rMS-RPBEl predicts that TaPt (R-3m, #166) has a calculated energy band gap of 0.00 eV. As measured, TaPt (phase not stated) has a band gap of 0 eV (a metal, no gap).
hybrid DFT (HSE06) gives Nowotny–Juza lithium zinc arsenide (-1% uniaxial strain parallel to [110]) a calculated energy band gap of 1.61 eV. In the lab, unstrained LiZnAs (F-43m) shows a band gap of 1.51 eV.
evGW0@PBEsol gives Na2InAlSeS3 (P1, #1) a calculated energy band gap of 4.01 eV.
DFT-LDA gives AgCuZnGeTe4 (I-4, #82) (+1.5% equibiaxial strain in (001), other strain components zero) a calculated energy band gap of 0.00 eV.
DD-r2SCANH predicts that InSnI3 (C2/m) has a calculated energy band gap of 2.44 eV.
M08-SO predicts that PbAg2S2 (P-3m1, #164) (at the lattice parameters of BaAg2S2) has a calculated energy band gap of 2.94 eV.
r2SCAN+D3(BJ) predicts that As3P (P-1, #2) (remark: doubtful: the gap is so narrow that the bands may be crossed or inverted) has a calculated energy band gap of 0.04 eV.
hybrid DFT (HSE06) gives MoCu3 (Pmmm) a calculated energy band gap of 0.00 eV.
optB86b-vdW predicts that Li2NaTa3O9 (P-3m1, #164) has a calculated energy band gap of 2.27 eV.
hybrid DFT (HSE06) predicts that MgCd3S2Te2 (Pm, #6) has a calculated energy band gap of 1.49 eV.
HSE12s predicts that Ag2Zn (I4/mmm, #139) (+2.4% equibiaxial strain in (100), other strain components zero) has a calculated energy band gap of 0.00 eV.
rSCAN gives molybdenum monoarsenide (P4/nmm, #129) a calculated energy band gap of 0.00 eV.
vdW-DF3-opt1 predicts that Ga3B2NP4 (R3m, #160) has a calculated energy band gap of 0.00 eV.
evGW@r2SCAN predicts that barium aluminum tantalate (Fm-3m, #225) has a calculated energy band gap of 6.10 eV.
HSE06+D3(BJ) predicts that InGaS2Se (Cmc21, #36) (-1.5% uniaxial strain parallel to [010]) has a calculated energy band gap of 2.38 eV.
hybrid DFT (HSE06) gives Mg3MoP4 (Pmn21) (+1% uniaxial strain along [100], other dimensions held) a calculated energy band gap of 1.21 eV.
DFT (r2SCAN) gives cristobalite-like boron phosphate (at a pressure of 8 GPa) a calculated energy band gap of 8.73 eV.
mBEEF gives Ca2VN3 (C2/c, #15) a calculated energy band gap of 0.89 eV.
hybrid DFT (HSE06) gives Ga4AlN5 (I-4m2, #119) a calculated energy band gap of 3.46 eV. In the lab, Al0.2Ga0.8N (alloy, P63mc) shows an optical gap of 3.88 eV (film, 298 K, n-type, on sapphire, transmission cut-off near 320 nm, optical transmission).
MS1 gives TaRuAl (P-62m, #189) a calculated energy band gap of 0.00 eV.
hybrid DFT (HSE06) predicts that ZrSeTe (C2/m) (+1.6% uniaxial strain along [100]) (remark: doubtful) has a calculated energy band gap of 0.23 eV.
optB88-vdW predicts that LaYCu2S4 (P-3m1, #164) (biaxially strained by +1.5% in the (11-20) plane) has a calculated energy band gap of 1.71 eV.
hybrid DFT (HSE06) predicts that MgZnS2 (I-42d, #122) (+2% uniaxial strain parallel to [110]) has a calculated energy band gap of 3.81 eV.
hybrid DFT (HSE06) gives AlAsS3Se (P1, #1) a calculated energy band gap of 2.37 eV.